Calculated properties

Q: What does rev-vdW-DF2 give for H atom adsorbed on Mo(110) at a C6H6 precoverage of 2.3 nm⁻² (supercell area of 1.75 nm²)?
A: The minimum bond length from adsorbed-species hydrogen to surface molybdenum is 1.93 Å.